DFT results

rhombohedral LuScO2 [R-3m] by r2SCAN -> crystallographic density D_x 6.60 g/cm^3, formation energy with respect to competing phases 79 meV/atom, cohesion energy 6.65 eV/atom, electronic density of states at the Fermi level N(E_F) 0.18 per eV per atom
hexagonal Zr5CoSb3(0001) surface [P6_3/mcm] by r2SCAN -> WF 3.34 eV
tetragonal Mg2Au [P4/mmm] by r2SCAN -> intrinsic resistivity at 300 K 7.8 μΩ cm
tetragonal Mn4OF6 [P4_2/nmc] by r2SCAN+U -> shear elastic modulus 40 GPa, E-modulus 108 GPa
Cd3Te2S [P3m1] by HSE06 -> theoretical lowest direct bandgap 0.98 eV
orthorhombic BaW2O6 [Cmcm] by r2SCAN -> formation energy from the elements -2.58 eV/atom
triclinic Bi14WO24(110) surface [P1] by r2SCAN -> specific surface energy 0.25 J/m2
orthorhombic InAsS3 [Cmc2_1] by HSE06+D3 -> cell volume per atom 20.7 Å^3/atom
orthorhombic Mg2InSbN4 [Pmn2_1] by DD-r2SCANH with spin-orbit coupling -> DD-r²SCANH direct–fundamental gap difference E_g,dir − E_g 0.00 eV
monoclinic NiMnV4O12 [C2] by r2SCAN+U -> phonon mean free path at 50% cumulative lattice thermal conductivity at room temperature (BTE, r2SCAN+U) 8.6 nm, four-phonon contribution to the total scattering rate of heat-carrying phonons at room temperature (BTE, r2SCAN+U) 24.0 %
orthorhombic ZrTaSi [Pnma] by Ziman's formula (on r2SCAN's electron-phonon coupling, with PBEsol's spin-orbit correction) -> phonon-limited TCR at room temperature (r2SCAN, including any SOC correction) 0.382 % per K
hexagonal CsHoO2 [P6_3/mmc] by r2SCAN -> phonon thermal conductivity κ_ph in the direction where it is highest, from the Boltzmann equation with r2SCAN at room temperature 8.91 W/m-K